{"compound": "amorphous gallium zinc oxide with an atomic Ga:Zn ratio of 2:1", "system": "nearest metal to an H on metal at an O vacancy holding one H (charge -1; with two electrons trapped on metals)", "method": "LAK on r2SCAN geometries", "remark": "such values missed their lab check; a learned potential made the glass; most sites are probably less stable than at charge +1", "mean absolute ⁷¹Ga quadrupolar coupling constant C_Q over 4 sites where that atom is Ga [MHz]": 23.0, "min abs(C_Q) of ⁷¹Ga for 4 sites with Ga as that atom [MHz]": 12.6, "greatest absolute value of e²qQ/h (C_Q) for ⁷¹Ga among 4 such sites occupied by gallium [MHz]": 39.9, "SD (1σ) of absolute ⁷¹Ga C_Q values (4 Ga sites) [MHz]": 12.0}
{"compound": "a-InGaZnO₄ at a low density of 5.53 g/cm³", "system": "metal with a share of the trapped electrons at interstitial H (charge -1; with two electrons trapped on metals)", "method": "LAK on r2SCAN geometries", "remark": "such values missed their lab check; a learned potential made the glass; some sites may ionize in a larger cell; most sites include a lasting rearrangement of the glass; most sites are probably less stable than at charge +1", "mean absolute ⁷¹Ga quadrupolar coupling constant C_Q over 7 sites where that atom is Ga [MHz]": 30.6, "min abs(C_Q) of ⁷¹Ga for 7 sites with Ga as that atom [MHz]": 15.6, "greatest absolute value of e²qQ/h (C_Q) for ⁷¹Ga among 7 such sites occupied by gallium [MHz]": 59.2, "SD (1σ) of absolute ⁷¹Ga C_Q values (7 Ga sites) [MHz]": 15.7}
{"compound": "amorphous In-Ga-Zn oxide (In:Ga:Zn = 2:3:1)", "system": "metal atom (of those within 4 Å) whose 1s level changes most at an O vacancy (charge +2)", "method": "HSE06 on r2SCAN geometries", "remark": "such values missed their lab check; a learned potential made the glass; some sites include a lasting rearrangement of the glass", "mean absolute ⁷¹Ga quadrupolar coupling constant C_Q over 6 sites where that atom is Ga [MHz]": 20.5, "min abs(C_Q) of ⁷¹Ga for 6 sites with Ga as that atom [MHz]": 6.3, "greatest absolute value of e²qQ/h (C_Q) for ⁷¹Ga among 6 such sites occupied by gallium [MHz]": 29.9, "SD (1σ) of absolute ⁷¹Ga C_Q values (6 Ga sites) [MHz]": 8.5}
{"compound": "amorphous Ga₂O₃ (a-Ga₂O₃)", "system": "nearest metal to an H on metal at an O vacancy holding one H (charge -1; with two electrons trapped on metals)", "method": "HSE06 on r2SCAN geometries", "remark": "such values missed their lab check; a learned potential made the glass; some sites include a lasting rearrangement of the glass; most sites are probably less stable than at charge +1", "mean absolute ⁷¹Ga quadrupolar coupling constant C_Q over 10 sites where that atom is Ga [MHz]": 24.7, "min abs(C_Q) of ⁷¹Ga for 10 sites with Ga as that atom [MHz]": 15.4, "greatest absolute value of e²qQ/h (C_Q) for ⁷¹Ga among 10 such sites occupied by gallium [MHz]": 40.3, "SD (1σ) of absolute ⁷¹Ga C_Q values (10 Ga sites) [MHz]": 9.3, "size of the quadrupole coupling C_Q of ⁷¹Ga (mean over the 3 sites where it's bonded to 3 O and 1 H) [MHz]": 20.2, "size of the quadrupole coupling C_Q of ⁷¹Ga (mean over the 7 sites where it's bonded to 4 O and 1 H) [MHz]": 26.7}
{"compound": "amorphous indium gallium oxide with an atomic In:Ga ratio of 3:1", "system": "metal atom (of those within 4 Å) whose 1s level changes most at interstitial H (charge +1)", "method": "r2SCAN meta-GGA", "remark": "such values missed their lab check; a learned potential made the glass; some sites aren't minima in HSE06; some sites include a lasting rearrangement of the glass", "mean absolute ⁷¹Ga quadrupolar coupling constant C_Q over 4 sites where that atom is Ga [MHz]": 16.8, "min abs(C_Q) of ⁷¹Ga for 4 sites with Ga as that atom [MHz]": 12.9, "greatest absolute value of e²qQ/h (C_Q) for ⁷¹Ga among 4 such sites occupied by gallium [MHz]": 20.2, "SD (1σ) of absolute ⁷¹Ga C_Q values (4 Ga sites) [MHz]": 3.9}
{"compound": "amorphous indium gallium oxide with an atomic In:Ga ratio of 1:1", "system": "nearest metal to an H on metal at interstitial H (charge -1)", "method": "HSE06 on r2SCAN geometries", "remark": "such values missed their lab check; a learned potential made the glass; some sites include a lasting rearrangement of the glass; most sites probably have a lower form", "mean absolute ⁷¹Ga quadrupolar coupling constant C_Q over 10 sites where that atom is Ga [MHz]": 19.1, "min abs(C_Q) of ⁷¹Ga for 10 sites with Ga as that atom [MHz]": 10.9, "greatest absolute value of e²qQ/h (C_Q) for ⁷¹Ga among 10 such sites occupied by gallium [MHz]": 25.5, "SD (1σ) of absolute ⁷¹Ga C_Q values (10 Ga sites) [MHz]": 4.8, "size of the quadrupole coupling C_Q of ⁷¹Ga (mean over the 4 sites where it's bonded to 3 O and 1 H) [MHz]": 18.9, "size of the quadrupole coupling C_Q of ⁷¹Ga (mean over the 5 sites where it's bonded to 4 O and 1 H) [MHz]": 19.4}
{"compound": "a-In–Ga–Zn–O with cation ratio In:Ga:Zn = 3:1:1", "system": "metal with a share of the trapped electrons at interstitial H (charge -1; with two electrons trapped on metals)", "method": "LAK on r2SCAN geometries", "remark": "such values missed their lab check; a learned potential made the glass; most sites may ionize in a larger cell; some sites include a lasting rearrangement of the glass; most sites are probably less stable than at charge +1", "mean absolute ⁷¹Ga quadrupolar coupling constant C_Q over 5 sites where that atom is Ga [MHz]": 23.5, "min abs(C_Q) of ⁷¹Ga for 5 sites with Ga as that atom [MHz]": 11.0, "greatest absolute value of e²qQ/h (C_Q) for ⁷¹Ga among 5 such sites occupied by gallium [MHz]": 40.1, "SD (1σ) of absolute ⁷¹Ga C_Q values (5 Ga sites) [MHz]": 12.0}
{"compound": "amorphous In-Ga-Zn oxide (In:Ga:Zn = 2:1:2)", "system": "metal with a share of the trapped electrons at an O vacancy holding one H (charge -1; with two electrons trapped on metals)", "method": "HSE06 on r2SCAN geometries", "remark": "such values missed their lab check; a learned potential made the glass; most sites may ionize in a larger cell; some sites aren't minima in HSE06; some sites include a lasting rearrangement of the glass; most sites are probably less stable than at charge +1", "mean absolute ⁷¹Ga quadrupolar coupling constant C_Q over 5 sites where that atom is Ga [MHz]": 24.1, "min abs(C_Q) of ⁷¹Ga for 5 sites with Ga as that atom [MHz]": 16.1, "greatest absolute value of e²qQ/h (C_Q) for ⁷¹Ga among 5 such sites occupied by gallium [MHz]": 29.7, "SD (1σ) of absolute ⁷¹Ga C_Q values (5 Ga sites) [MHz]": 5.7}
{"compound": "a-In–Ga–Zn–O with cation ratio In:Ga:Zn = 2:1:1", "system": "metal with a share of the trapped electrons at an O vacancy holding one H (charge -1; with two electrons trapped on metals)", "method": "LAK on r2SCAN geometries", "remark": "such values missed their lab check; a learned potential made the glass; some sites may ionize in a larger cell; some sites aren't minima in HSE06; some sites include a lasting rearrangement of the glass; most sites are probably less stable than at charge +1", "mean absolute ⁷¹Ga quadrupolar coupling constant C_Q over 7 sites where that atom is Ga [MHz]": 22.8, "min abs(C_Q) of ⁷¹Ga for 7 sites with Ga as that atom [MHz]": 8.9, "greatest absolute value of e²qQ/h (C_Q) for ⁷¹Ga among 7 such sites occupied by gallium [MHz]": 39.8, "SD (1σ) of absolute ⁷¹Ga C_Q values (7 Ga sites) [MHz]": 9.7}
{"compound": "amorphous gallium zinc oxide with an atomic Ga:Zn ratio of 5:1", "system": "metal atom (of those within 4 Å) whose 1s level changes most at an O vacancy (charge +2)", "method": "r2SCAN meta-GGA", "remark": "such values missed their lab check; a learned potential made the glass; some sites include a lasting rearrangement of the glass", "mean absolute ⁷¹Ga quadrupolar coupling constant C_Q over 7 sites where that atom is Ga [MHz]": 32.1, "min abs(C_Q) of ⁷¹Ga for 7 sites with Ga as that atom [MHz]": 20.8, "greatest absolute value of e²qQ/h (C_Q) for ⁷¹Ga among 7 such sites occupied by gallium [MHz]": 59.1, "SD (1σ) of absolute ⁷¹Ga C_Q values (7 Ga sites) [MHz]": 13.7}
{"compound": "amorphous indium gallium oxide with an atomic In:Ga ratio of 1:2", "system": "metal atom (of those within 4 Å) whose 1s level changes most at interstitial H (charge +1)", "method": "LAK on r2SCAN geometries", "remark": "such values missed their lab check; a learned potential made the glass; some sites include a lasting rearrangement of the glass", "mean absolute ⁷¹Ga quadrupolar coupling constant C_Q over 7 sites where that atom is Ga [MHz]": 18.8, "min abs(C_Q) of ⁷¹Ga for 7 sites with Ga as that atom [MHz]": 6.8, "greatest absolute value of e²qQ/h (C_Q) for ⁷¹Ga among 7 such sites occupied by gallium [MHz]": 29.0, "SD (1σ) of absolute ⁷¹Ga C_Q values (7 Ga sites) [MHz]": 8.1}
{"compound": "a-In–Ga–Zn–O with cation ratio In:Ga:Zn = 4:2:3", "system": "nearest metal to an H on metal at an O vacancy holding one H (charge -1; with two electrons trapped on metals)", "method": "HSE06 on r2SCAN geometries", "remark": "such values missed their lab check; a learned potential made the glass; some sites may ionize in a larger cell; some sites include a lasting rearrangement of the glass; most sites are probably less stable than at charge +1", "mean absolute ⁷¹Ga quadrupolar coupling constant C_Q over 5 sites where that atom is Ga [MHz]": 21.7, "min abs(C_Q) of ⁷¹Ga for 5 sites with Ga as that atom [MHz]": 16.7, "greatest absolute value of e²qQ/h (C_Q) for ⁷¹Ga among 5 such sites occupied by gallium [MHz]": 26.3, "SD (1σ) of absolute ⁷¹Ga C_Q values (5 Ga sites) [MHz]": 4.3}
{"compound": "a-In–Ga–Zn–O with cation ratio In:Ga:Zn = 1:4:1", "system": "nearest metal to an H on metal at an O vacancy holding one H (charge +1)", "method": "HSE06 on r2SCAN geometries", "remark": "such values missed their lab check; a learned potential made the glass", "mean absolute ⁷¹Ga quadrupolar coupling constant C_Q over 5 sites where that atom is Ga [MHz]": 23.3, "min abs(C_Q) of ⁷¹Ga for 5 sites with Ga as that atom [MHz]": 20.3, "greatest absolute value of e²qQ/h (C_Q) for ⁷¹Ga among 5 such sites occupied by gallium [MHz]": 27.3, "SD (1σ) of absolute ⁷¹Ga C_Q values (5 Ga sites) [MHz]": 3.2}
{"compound": "amorphous In-Ga oxide (In:Ga = 1:5)", "system": "nearest metal to an H on metal at an O vacancy holding one H (charge +1)", "method": "r2SCAN meta-GGA", "remark": "such values missed their lab check; a learned potential made the glass; some sites include a lasting rearrangement of the glass", "mean absolute ⁷¹Ga quadrupolar coupling constant C_Q over 6 sites where that atom is Ga [MHz]": 20.1, "min abs(C_Q) of ⁷¹Ga for 6 sites with Ga as that atom [MHz]": 9.6, "greatest absolute value of e²qQ/h (C_Q) for ⁷¹Ga among 6 such sites occupied by gallium [MHz]": 36.4, "SD (1σ) of absolute ⁷¹Ga C_Q values (6 Ga sites) [MHz]": 9.0, "size of the quadrupole coupling C_Q of ⁷¹Ga (mean over the 3 sites where it's bonded to 3 O and 1 H) [MHz]": 25.8, "size of the quadrupole coupling C_Q of ⁷¹Ga (mean over the 3 sites where it's bonded to 4 O and 1 H) [MHz]": 14.4}